amorphous La2Si2O7, reaction La-O + NH3 → La-NH2 + H-O of one molecule with one La-O bond, at one 2.68 Å bond picked as typical, with the attacked La bonded to 7 O, and the leaving O to 1 Si and 3 La at angles of 88°, 102° and 105° to the bond by r²SCAN+rVV10 (remark: this method missed its lab check on reaction energies; a learned potential made the glass; other bonds change too; the search is unsure in glasses with a metal; includes a lasting rearrangement of the glass) -> reaction energy (from the free gas and the empty glass, negative if favourable) 1.27 eV
conversion of the ring species cyclo[C(O)CHCH2CHCHCHCHCH]* to cyclo[CCHCH2CHCHCHCHCH]* with release of O* onto Rh(100) by rev-vdW-DF2 (remark: not checked against measurements) -> reaction energy (each species adsorbed separately) 0.44 eV
LiF(100), ligand transfer F* + PCl3 → Cl* + PFCl2, which hands Cl to a top Li atom (originally bonded to 5 F), 1.18 nm² cell by r²SCAN+rVV10 (remark: not checked against measurements; the product has a lower form) -> reaction energy (from the separated reactants to the separated products) 1.68 eV
SiH3CH3* dissociation into SiH2CH3* and H* on the Si-terminated (112) surface of tetragonal WSi2 with 8.0 preadsorbed Cl atoms per nm², supercell area of 1.24 nm² by optB88-vdW//rev-vdW-DF2 (remark: not checked against measurements; the surface itself rearranges; the layer rearranges into a lower form than its reference; the layer rearranges into a higher form than its reference, and a lower one may exist; the layer has a lower arrangement that the search missed; may include a further rebuilding of the surface) -> reaction energy (each species adsorbed separately) 0.24 eV
SiH3(ads) → SiH2(ads) + H(ads) on Si-terminated IrSi(011), axes b < a < c, at an Si precoverage of 15.3 nm⁻², supercell area of 1.57 nm² by r²SCAN+rVV10//rev-vdW-DF2 (remark: not checked against measurements; the surface itself rearranges; the layer is metastable) -> reaction energy (each species adsorbed separately) -0.66 eV
SiH3CH3* → SiH2CH3* + H*, Co/Si-terminated CoSi(100), 1.3 iPr-amd nm⁻² precoverage, 1.56 nm² cell, iPr-amd: N,N'-diisopropylacetamidinate by RPBE//rev-vdW-DF2 (remark: not checked against measurements; it may split as it lands) -> reaction energy (each species adsorbed separately) -0.40 eV
Mo(HBr)NBr2* → MoNBr2* + HBr* on the Mo/N-terminated β-Mo2N(001) surface by rev-vdW-DF2 (remark: this method puts whole depositions too far uphill; a bond is so stretched that an adsorbate may be little more than its pieces) -> reaction energy (each species adsorbed separately) -0.04 eV
transfer of the cyclo[C(CH2)CHCHCHCH] ligand from Ir(cyclo[C(CH2)CHCHCHCH])(chd)* to the Ir(100) surface, leaving Ir(chd)*, chd: 1,3-cyclohexadiene by r²SCAN+rVV10//rev-vdW-DF2 (remark: this method puts whole depositions too far uphill; an adsorbate's ring lies on the surface, and has nearly left its metal) -> reaction energy (each species adsorbed separately) -0.16 eV
amorphous Zr2Al2O7, reaction Zr-O + NH3 → Zr-NH2 + H-O of one molecule with one Zr-O bond, at one 2.17 Å bond picked as typical, with the attacked Zr bonded to 7 O, and the leaving O to 1 Al and 2 Zr at angles of 97° and 107° to the bond by PBE0-D3(BJ) on r²SCAN+rVV10 geometries (remark: the same calculation in r2SCAN+rVV10 missed its lab check on reaction energies; a learned potential made the glass; other bonds change too; the search is unsure in glasses with a metal; the attacked bond doesn't fully break) -> reaction energy (from the free gas and the empty glass, negative if favourable) 2.37 eV
surface reaction SiBrI3* → SiI3* + Br* over ZrSi2(021), Si-terminated, axes c < a < b by rev-vdW-DF2 (remark: not checked against measurements; an adsorbed state has a lower form, perhaps behind a barrier) -> reaction energy (each species adsorbed separately) -1.67 eV
Al2SiO5 in non-crystalline form, reaction Al-O + HBr → Al-Br + H-O of one molecule with one Al-O bond, one typical bond, r = 1.81 Å, θ(Al–O–Al) = 110°/115° to it, nearest neighbors of attacked Al: 4 O, of leaving O: 3 Al by PBE0-D3(BJ) on r²SCAN+rVV10 geometries (remark: the same calculation in r2SCAN+rVV10 missed its lab check on reaction energies; a learned potential made the glass; other bonds change too; the search is unsure in glasses with a metal; the attacked bond doesn't fully break; the search may have missed a lower form) -> reaction energy (from the free gas and the empty glass, negative if favourable) 0.77 eV
dissociation of adsorbed CH2CC into CHCC* and H* on Al-terminated NiAl(100) by rev-vdW-DF2 (remark: not checked against measurements) -> reaction energy (each species adsorbed separately) -0.06 eV
CH3OH* → CH3* + OH* on C6H6/Mo(321) (C6H6 precoverage = 1.2 nm⁻²), supercell area of 1.67 nm² by optB88-vdW//rev-vdW-DF2 (remark: not checked against measurements) -> reaction energy (each species adsorbed separately) -2.24 eV
reaction Ni(PF3)* → Ni* + PF3* on Ni/Si-terminated NiSi(010) (axes b < a < c) by RPBE//rev-vdW-DF2 (remark: this method puts whole depositions too far uphill) -> reaction energy (each species adsorbed separately) 0.51 eV
dissociation of adsorbed SiH4 into SiH3* and H* on Si-terminated MoSi2(112) (tetragonal phase) bearing 2.4 (CH3)3CN per nm², supercell area of 1.65 nm² by r²SCAN+rVV10//rev-vdW-DF2 (remark: not checked against measurements) -> reaction energy (each species adsorbed separately) -1.00 eV
fluorinated β-Ga2O3 (010) surface with an F coverage of 11.6 nm⁻², ligand transfer F* + SiCl2(CH3)2 → Cl* + SiFCl(CH3)2, which hands Cl to a top Ga atom (originally bonded to 3 F and 2 O), 1.37 nm² supercell by r²SCAN+rVV10 (remark: not checked against measurements; the ligand ends on another atom; the surface is metastable, as it has a lower form) -> reaction energy (from the separated reactants to the separated products) -0.80 eV, desorption energy of the gaseous product 0.42 eV
(111) surface of germanium with every outermost atom terminated by a single hydrogen atom, etch step (*Ge)SiHCl2 → *GeH + SiCl2(g) (SiCl2 leaving), cell area 1.25 nm² by r²SCAN+rVV10 (remark: this method missed its lab check on desorption) -> reaction energy (to the separated products) 2.15 eV
CaMgSi2O6 in non-crystalline form, reaction Mg-O + NH3 → Mg-NH2 + H-O of one molecule with one Mg-O bond, typical site, 1.99 Å Mg–O bond between the attacked Mg (bonded to 5 O) and the leaving O (bonded to 1 Si, 1 Mg and 1 Ca, at 101° and 114° to the bond) by r²SCAN on r²SCAN+rVV10 geometries (remark: the same calculation in r2SCAN+rVV10 missed its lab check on reaction energies; a learned potential made the glass; other bonds change too; the search is unsure in glasses with a metal; the product is barely a minimum) -> reaction energy (from the free gas and the empty glass, negative if favourable) 2.11 eV
dissociation of adsorbed HCO into CH* and O* on Al-terminated Ni2Al3(10-11) by optB88-vdW//rev-vdW-DF2 (remark: not checked against measurements) -> reaction energy (each species adsorbed separately) -2.03 eV
reaction Cu(dmap)2* + H* → Cu(dmap)* + Hdmap* on Al/Cu-terminated η2-CuAl(001) (axes b < c < a), Hdmap: 1-dimethylamino-2-propanol, dmap: 1-dimethylamino-2-propoxide by RPBE//rev-vdW-DF2 (remark: this method puts whole depositions too far uphill) -> reaction energy (each species adsorbed separately) -0.07 eV
B- and P-doped silica glass with B:P:Si = 3:2:14 (simulated as Si28B6P4O75), reaction P-O + CH3OH → P-OCH3 + H-O of one molecule with one P-O bond, lowest obtained in a survey of bonds of the same type by r²SCAN on r²SCAN+rVV10 geometries (remark: the same calculation in r2SCAN+rVV10 missed its lab check on reaction energies; the glass is a bond-switching model) -> reaction energy (from the free gas and the empty glass, negative if favourable) -0.44 eV
otherwise adsorbate-free AlSb(110) surface, reaction Cl* + H* → HCl(g) (recombinative desorption) at two top atoms that face each other across a trough (Al-Cl and Sb-H), 1.61 nm² supercell by RPBE//r²SCAN+rVV10 (remark: not checked against measurements) -> reaction energy (to the separated products) 0.86 eV
Si3H8(ads) → SiH3SiH2(ads) + SiH3(ads) on TaSi2(10-12) (Si termination, I precoverage 6.5 nm⁻²), supercell area of 1.53 nm² by optB88-vdW//rev-vdW-DF2 (remark: not checked against measurements; the surface itself rearranges; an adsorbed state may be short-lived; it may split as it lands; the layer rearranges into a higher form than its reference, and a lower one may exist; the search may have missed a lower arrangement of the layer) -> reaction energy (each species adsorbed separately) 1.84 eV
reaction AlH(acac)* → Al(acac)* + H* on Al/Cu-terminated θ-CuAl2(101), acac: acetylacetonate by RPBE//rev-vdW-DF2 (remark: this method puts whole depositions too far uphill) -> reaction energy (each species adsorbed separately) 0.11 eV